[r2SCAN+rVV10] Ga2Se3 [C2/m]: theoretical E_g = 1.55 eV; vs experiment: Ga2Se3 (phase not stated): band gap = 1.9 eV
[hybrid DFT (HSE06)] BaZn2F7 [P21/c]: theoretical E_g = 0.21 eV
[r2SCAN shifted to the HSE06 gap] Y(CO3)(OH) [P212121]: photon energy at which the direct absorption coefficient reaches 1 μm⁻¹ = 7.44 eV, theoretical absorption onset relative to the band gap = 0.18 eV, photon energy at which the direct absorption coefficient reaches 10 μm⁻¹ = 7.84 eV, direct absorption coefficient at 589 nm = 0.00 per μm, η_max of an ideal 0.5 μm thick solar cell (direct transitions only) = 0.0 %
[DFT (r2SCAN)] AgFe4Hf [F-43m, cubic]: magnetization M = 1.51 μB per atom